Calculated properties

We ran r²SCAN+rVV10 on a surface Hf atom (bonded to 6 O, and to F of the adsorbate; 1.1 Å below the adsorbate-free surface's top heavy atom) beside intact adsorbed CF4 on pristine monoclinic HfO2(-111) (coverage 0.76 × 10¹⁴ cm⁻²) and found that its shortest Hf–O bond length is 2.01 angstrom, its longest Hf–O bond is 2.23 angstrom and its distance from surface Hf to the bonded F atom of the adsorbate is 2.62 angstrom.